Computed values

P63/mmc Ho(10-10) on C2/c LuNbO4(010) by r2SCAN+rVV10 with HSE06 band edges (remark: this method failed a lab check: a barrier's change between two metals on one substrate; 4f levels left out) => n-type Schottky barrier height 0.58 eV, p-type Schottky barrier height 4.62 eV
Fm-3m LaN(100) on P21/c La2SiO5(10-1) by r2SCAN+rVV10 => W_sep 0.77 J/m^2, minimum interfacial distance 2.43 Å, interface dipole Δ -0.31 eV
Pm-3m NdZn(110) on P-3m1 Rb2PtC2(10-10) by r2SCAN+rVV10 => minimum interfacial distance 3.16 Å, interface dipole Δ 2.92 eV
Cu3Au(111)/GaN(10−10) (wurtzite type) by r2SCAN+rVV10 (remark: this method failed its lab check) => W_sep 1.80 J/m^2, work of adhesion W_ad (at most 2γ_metal) 1.80 J/m^2, contact angle 84 deg
P6/mmm YSi2(11-20) on P63/mmc MoTe2(0001) by r2SCAN+rVV10 => minimum interfacial distance 3.25 Å, interface dipole Δ -0.32 eV
cubic VN(100)/cubic SrTiO3(100) by r2SCAN+rVV10 with HSE06 band edges (remark: this method failed a lab check: a barrier's change between two metals on one substrate) => n-type Schottky barrier height 0.24 eV, p-type Schottky barrier height 3.10 eV
bilayer with Bi2Te2S on top of phosphorene by r2SCAN+rVV10 => interlayer binding energy per unit area 16.59 meV/Å^2, interlayer distance 3.543 Å, interface dipole Δ -0.054 eV
P213 ZrOS(110) on R3m BaTiO3(11-20) by r2SCAN+rVV10 => W_sep 1.53 J/m^2, minimum interfacial distance 2.09 Å, interface dipole Δ 1.93 eV
crystalline V3TaC4 on amorphous ZrO2 with 4.5 O/nm² between them by DFT-r2SCAN (remark: a learned potential made the glass) => vacuum WF of the gate electrode with the dielectric removed 5.233 eV
V5Si3 on Ge(001) by DFT-r2SCAN => interfacial energy σ 1.53 J/m^2
cubic GaSb(111)A with a hexagonal Zr(0001) overlayer by r2SCAN+rVV10 => minimum interfacial distance 2.73 Å, interface dipole Δ 0.36 eV
hexagonal K3As(0001) with a cubic LuPd(111) overlayer by r2SCAN+rVV10 (remark: this method failed a lab check: work of separation) => W_sep 0.77 J/m^2
substitutional P on the Si site at the NiSi(101)/Si(111) interface, 2D concentration of 0.97×10¹⁴ atoms per cm² by DFT-r2SCAN (remark: an idealized interface; this method failed its lab check) => segregation energy from bulk Si -1.34 eV, energy of segregation to the interface from within NiSi -1.21 eV, ΔΦ_Bn (doped − undoped) -0.01 eV
orthorhombic CuTe(001) with a rock-salt TbTe(100) overlayer by r2SCAN+rVV10 => W_sep 1.01 J/m^2, minimum interfacial distance 3.06 Å, contact potential difference (CPD) -1.37 eV
cubic BaS(100) with a pyrite-type PdSb2(100) overlayer by r2SCAN+rVV10 (remark: this method failed a lab check: work of separation) => W_sep 0.61 J/m^2
Pnnm NiSb2(110) on Fd-3m ZnAl2O4(110) by r2SCAN+rVV10 (remark: this method failed a lab check: work of separation) => W_sep 0.96 J/m^2